With HSE06@PBE, we obtain for monoclinic RbCs₄F₅(010) surface in C2/m (d_slab = 4.3 Å) a computed energy gap of 6.25 eV.
Calculations on cubic Ni₄CdZnO₈ in F4̄3m with DFT-r2SCAN yield a net magnetization of 0.29 Bohr magnetons per atom.
With revPBE, we obtain for ε-TaN(101̄0) surface in P6̄2m (d_slab = 7.4 Å) a vacuum work function of 4.20 eV. In the lab, TaN (phase not stated) shows a work function of 4.3 eV (film, approximate, gate metal).
With DFT-PBE, we obtain for rhombohedral AuPd(112̄0) surface in R3̄m (d_slab = 5.7 Å) an E_surf of 1.30 J/m^2.
Calculations on monoclinic WTaC₂(010) surface in C2/m (d_slab = 7.8 Å) with DFT-PBEsol yield a density of states N(E) averaged over approximately EF ± 0.2 eV of 0.448 states/eV per atom.
Calculations on the (110) surface of θ-Al2O3 in C2/m (5.7 Å film) with PBE+D3(BJ) yield an electron affinity (EA) of 3.38 eV. Experiment gives Al2O3 (phase not stated) an electron affinity of 1.92 eV.
Calculations on trigonal GeSi₂C₂Sn(112̄0) surface in P3m1 (d_slab = 7.0 Å) with DFT-PBE yield a VBM depth below vacuum of 4.38 eV.
With PBE+D3(BJ), we obtain for ilmenite NaSbO₃(101̄1) surface in R3̄ (d_slab = 9.0 Å) an electron affinity (EA) of 4.50 eV.